{"compound": "gaseous SnF4(C2H4)⁻", "system": "doublet, in loosely held pieces, anion of: (ethylene)tetrafluorotin", "method": "ωB97X-D3(BJ)", "Hirshfeld atomic charge of Sn [e]": 0.52, "least positive Hirshfeld charge at a single F center [e]": -0.38, "maximum Hirshfeld atomic charge q_max(F) [e]": -0.35, "Hirshfeld spin on Sn": 0.57, "lowest Hirshfeld spin population on a single F atom": 0.02, "maximum Hirshfeld N_α − N_β on one F atom": 0.14}